Computed values

Zr(NEtMe)4 adsorbed on Si(100)-(2×1), with one Cl on each dimer atom (coverage 0.42 per nm², intact) was studied in r²SCAN+rVV10 (remark: the gap nearly closes, so it's sensitive to the cell and method), where its surface distortion energy equals 0.00 eV, its deformation energy of the adsorbate equals 0.05 eV, its interaction energy between the deformed adsorbate and the deformed surface equals -0.73 eV and its adsorption energy contribution from nonlocal vdW correlation equals -0.55 eV.
Within r²SCAN+rVV10, tricarbonyl(1,3-cyclohexadiene)ruthenium adsorbed on hydroxylated α-Al2O3(0001), with 15.3 bridging OH per nm² (coverage 0.73 per nm², intact) is found to have a surface distortion energy of 0.04 eV, a deformation energy of the adsorbate of 0.03 eV, an interaction energy between the deformed adsorbate and the deformed surface of -0.85 eV and an adsorption energy contribution from nonlocal vdW correlation of -0.47 eV.
Mn(MeCp)(CO)3 adsorbed on α-cristobalite SiO2(101) with 4.9 single silanols per nm² (coverage 0.61 per nm², intact) was studied in r²SCAN+rVV10, where its surface distortion energy equals 0.08 eV, its deformation energy of the adsorbate equals 0.01 eV, its interaction energy between the deformed adsorbate and the deformed surface equals -0.84 eV and its adsorption energy contribution from nonlocal vdW correlation equals -0.41 eV.
SOCl2 on Ru(0001) with every fcc hollow filled by H (coverage 0.99 per nm², intact) was studied in r²SCAN+rVV10, where its surface distortion energy equals 0.01 eV, its deformation energy of the adsorbate equals 0.00 eV, its interaction energy between the deformed adsorbate and the deformed surface equals -0.41 eV, its adsorption energy contribution from nonlocal vdW correlation equals -0.31 eV, its adsorption-induced change in zero-point energy equals 0.01 eV and its highest normal-mode wavenumber of the adsorbate in the harmonic approximation equals 1262 cm-1.
Within r²SCAN+rVV10, RuO4 on hydroxylated m-HfO2(-111) (2.3 terminal OH, 2.3 bridging OH, 2.3 H2O per nm²) (coverage 0.76 per nm², intact) (remark: a bond of the surface opens) is found to have a surface distortion energy of 1.05 eV, a deformation energy of the adsorbate of 1.89 eV, an interaction energy between the deformed adsorbate and the deformed surface of -3.95 eV, an adsorption energy contribution from nonlocal vdW correlation of -0.47 eV, an adsorption-induced change in zero-point energy of 0.04 eV and a highest normal-mode wavenumber of the adsorbate in the harmonic approximation of 949 cm-1.
Within r²SCAN+rVV10, H2O adsorbed on fluorinated anatase TiO2(001), with 4.7 terminal F per nm² (coverage 0.78 per nm², intact) (remark: the real surface's reconstruction is left out) is found to have a surface distortion energy of 0.80 eV, a deformation energy of the adsorbate of 0.01 eV, an interaction energy between the deformed adsorbate and the deformed surface of -1.85 eV, an adsorption energy contribution from nonlocal vdW correlation of -0.18 eV, an adsorption-induced change in zero-point energy of 0.12 eV and a highest normal-mode wavenumber of the adsorbate in the harmonic approximation of 3665 cm-1.